At the rev-vdW-DF2 level, SnPb3Br8 in P-6m2, no. 187 shows a V/N of 38.1 Å³/atom.
At the LDA level, ZnCdHgSe3 in P3m1, no. 156 shows a V/N of 25.4 Å³/atom.
At the HSE06 level, BaCaRu2O6 in Imm2 shows a theoretical band-gap energy of 0.00 eV.
According to PBEsol, CuAlTi2O6 in R3, no. 146 (+2.4% biaxial strain in the (0001) plane, other dimensions held) (remark: doubtful) has a static relative permittivity of 33.9.